{"compound": "amorphous In-Ga-Zn oxide (In:Ga:Zn = 1:4:1)", "system": "Ga atom (bonded to 4 O; 3.31 Å from the defect) at interstitial H (charge -1; as H on metal; nearest metals Ga at 1.5 Å, Zn at 1.7 Å, Ga at 2.9 Å, Ga at 3.3 Å and Ga at 3.4 Å)", "method": "r²SCAN", "remark": "such values missed their lab check; a learned potential made the glass; usually not the lowest form at this charge", "⁷¹Ga quadrupolar coupling constant C_Q [MHz]": -23.5, "quadrupolar asymmetry parameter η_Q": 0.89}